compound  system  method  remark  ferroelectric switching barrier [meV per formula unit]  energy difference between the reversed and initial states at fixed dopant positions [meV per formula unit]  Ps along c (ΔP/2) [μC/cm²]
Ba,Mo-codoped polar orthorhombic HfO2 (Pca2₁) with 3.12% Ba and 3.12% Mo on the cation sites  stress-free, one quasi-random Hf30BaMoO64 cell, uniform polarization reversal with oxygen crossing the cation planes, through Pbcm  r2SCAN+rVV10  not checked against measurements  147.0  1.8  68.0